DFT (LDA) gives antipolar orthorhombic (Pbca) Hf0.5Zr0.5O2 with Gd on 3.12% of the cation sites, Ga on 3.12% of the cation sites and compensating vacancies on 1.56% of the O sites (stress-free, one quasi-random Hf15Zr15GdGaO63 cell) (remark: not checked against measurements) a shortest axis of the pseudocubic unit cell of 4.977 Å, a b$_{pc}$ (a$_{pc}$ ≤ b$_{pc}$ ≤ c$_{pc}$) of 5.030 Å and a maximum pseudocubic lattice parameter of 5.190 Å.

DFT (LDA) predicts that monoclinic P21/c Hf$_{0.5}$Zr$_{0.5}$O$_2$ with 12.5% cation-site B doping and 3.12% of O sites vacant for charge compensation (stress-free, one quasi-random Hf14Zr14B4O62 cell) (remark: not checked against measurements) has a shortest axis of the pseudocubic unit cell of 5.081 Å, a b$_{pc}$ (a$_{pc}$ ≤ b$_{pc}$ ≤ c$_{pc}$) of 5.109 Å and a maximum pseudocubic lattice parameter of 5.233 Å.

DFT (LDA) gives Y/Ta-codoped ZrO$_2$ in the antipolar Pbca phase, 6.25 cation% Y and 6.25 cation% Ta (clamped to the polar phase's (001) plane at +2% biaxial strain, in its own lowest orientation, one quasi-random Zr28Y2Ta2O64 cell) (remark: not checked against measurements) a shortest axis of the pseudocubic unit cell of 4.910 Å, a b$_{pc}$ (a$_{pc}$ ≤ b$_{pc}$ ≤ c$_{pc}$) of 5.124 Å and a maximum pseudocubic lattice parameter of 5.320 Å.

r2SCAN+rVV10 predicts that monoclinic (P21/c) ZrO2 with Ge on 25% of the cation sites (stress-free, one quasi-random Zr24Ge8O64 cell) (remark: not checked against measurements; the monoclinic phase is strongly distorted) has a shortest axis of the pseudocubic unit cell of 5.011 Å, a b$_{pc}$ (a$_{pc}$ ≤ b$_{pc}$ ≤ c$_{pc}$) of 5.030 Å and a maximum pseudocubic lattice parameter of 5.375 Å.

DFT-r2SCAN predicts that the nonpolar orthorhombic Pbcn polymorph of Hf$_{0.5}$Zr$_{0.5}$O$_2$ at cation fractions of 3.12% In and 3.12% Ta (stress-free, one quasi-random Hf15Zr15InTaO64 cell) (remark: not checked against measurements) has a shortest axis of the pseudocubic unit cell of 4.940 Å, a b$_{pc}$ (a$_{pc}$ ≤ b$_{pc}$ ≤ c$_{pc}$) of 5.227 Å and a maximum pseudocubic lattice parameter of 5.735 Å.

r2SCAN+rVV10 gives t-phase (P42/nmc) HfO$_2$ with La and Al dopants on 3.12% and 3.12% of the cation sites and compensating vacancies on 1.56% of the O sublattice (stress-free, one quasi-random Hf30LaAlO63 cell) (remark: not checked against measurements; the tetragonal cell is distorted, and is tetragonal only on average) a shortest axis of the pseudocubic unit cell of 5.073 Å, a b$_{pc}$ (a$_{pc}$ ≤ b$_{pc}$ ≤ c$_{pc}$) of 5.096 Å and a maximum pseudocubic lattice parameter of 5.109 Å.

DFT-PBEsol gives non-polar orthorhombic (Pbcn) HfO2 with La on 12.5% of the cation sites and Ta on 12.5% of the cation sites (stress-free, one quasi-random Hf24La4Ta4O64 cell) (remark: not checked against measurements) a shortest axis of the pseudocubic unit cell of 5.012 Å, a b$_{pc}$ (a$_{pc}$ ≤ b$_{pc}$ ≤ c$_{pc}$) of 5.191 Å and a maximum pseudocubic lattice parameter of 5.577 Å.

DFT (LDA) gives the tetragonal (P42/nmc) phase of HfO$_2$ doped with Ba on 3.12% of cation sites, with 1.56% of the O sites vacant for charge compensation (clamped to the polar phase's (001) plane at +1% biaxial strain, in its own lowest orientation, one quasi-random Hf31BaO63 cell) (remark: not checked against measurements; the tetragonal cell is distorted, and is tetragonal only on average) a shortest axis of the pseudocubic unit cell of 5.024 Å, a b$_{pc}$ (a$_{pc}$ ≤ b$_{pc}$ ≤ c$_{pc}$) of 5.028 Å and a maximum pseudocubic lattice parameter of 5.254 Å.

r2SCAN+rVV10 gives monoclinic (P21/c) Hf0.5Zr0.5O2 with Ge on 25% of the cation sites (stress-free, one quasi-random Hf12Zr12Ge8O64 cell) (remark: not checked against measurements; the monoclinic phase is strongly distorted) a shortest axis of the pseudocubic unit cell of 4.998 Å, a b$_{pc}$ (a$_{pc}$ ≤ b$_{pc}$ ≤ c$_{pc}$) of 5.017 Å and a maximum pseudocubic lattice parameter of 5.362 Å.

r2SCAN+rVV10 predicts that tetragonal (P42/nmc) Hf0.5Zr0.5O2 with Ca on 3.12% of the cation sites and compensating vacancies on 1.56% of the O sites (clamped to the polar phase's (111) plane at -2% biaxial strain, in its own lowest orientation, one quasi-random Zr16Hf15CaO63 cell) (remark: not checked against measurements; the tetragonal cell is distorted, and is tetragonal only on average) has a shortest axis of the pseudocubic unit cell of 5.084 Å, a b$_{pc}$ (a$_{pc}$ ≤ b$_{pc}$ ≤ c$_{pc}$) of 5.097 Å and a maximum pseudocubic lattice parameter of 5.133 Å.

DFT-r2SCAN gives antipolar orthorhombic (Pbca) Hf0.5Zr0.5O2 with N on 9.38% of the anion sites and compensating vacancies on 4.69% of the O sites (stress-free, one quasi-random Hf16Zr16O55N6 cell) (remark: not checked against measurements) a shortest axis of the pseudocubic unit cell of 5.058 Å, a b$_{pc}$ (a$_{pc}$ ≤ b$_{pc}$ ≤ c$_{pc}$) of 5.132 Å and a maximum pseudocubic lattice parameter of 5.201 Å.

DFT (LDA) predicts that germanium-doped Hf$_{0.5}$Zr$_{0.5}$O$_2$, antipolar orthorhombic phase (Pbca), dopant concentration 18.8% of cation sites (stress-free, one quasi-random Hf13Zr13Ge6O64 cell) (remark: not checked against measurements) has a shortest axis of the pseudocubic unit cell of 4.944 Å, a b$_{pc}$ (a$_{pc}$ ≤ b$_{pc}$ ≤ c$_{pc}$) of 5.004 Å and a maximum pseudocubic lattice parameter of 5.111 Å.